CuAlS2 (copper aluminium disulphide) (space group Pmc2_1) was studied in r2SCAN, where its energy of formation equals -0.96 eV per atom.